Calculated properties

Calculations on the (010) surface of Ag5Cu4 [Fmmm] (4.0 Å film) with HSE06 hybrid DFT (remark: doubtful) yield a vacuum work function of 4.36 eV.
With HSE12s, we obtain for a film, in (0001) orientation, of Sn2V (~7 Å thick, outermost Sn replaced by Ge) (remark: doubtful: the run may have ended in a false, metastable or unconverged electronic or spin state) a magnetic moment of 0.82 μB per atom.
With r2SCAN meta-GGA, we obtain for Ag2FeSc3 [Cmmm, No. 65] a theoretical band gap E_g of 0.00 eV.
Calculations on Zn2Cd2Te3S [Cm, No. 8] with DFT (PBEsol) yield a volume of 28.6 Å3/atom.
Calculations on a neutral missing In atom (VIn) in InPd6Hf [P4/mmm, No. 123] (calculated in a cell of 32 atoms) with r2SCAN meta-GGA yield a density of states N(E) averaged over approximately E_F ± 0.4 eV of 0.607 states/eV per atom.
With r2SCAN meta-GGA, we obtain for Si8C7Ge [Pmm2, No. 25] a unit-cell parameter a of 3.136 Å, a b-axis lattice constant of 6.401 Å and a cell length c of 9.058 Å.
Calculations on Sb substituting for S in KNa2PO3S [Cm] (1 in 4) with r2SCAN meta-GGA yield a substitution energy E_sub of 3.79 eV.
With vdW-DF, we obtain for a film, in (100) orientation, of AlIr4 (t_film ≈ 9 Å, surface ∥ parent {310}_cubic, outermost Ir → Cu) a density of states N(E) averaged over approximately E_F ± 0.2 eV of 0.833 states/eV per atom.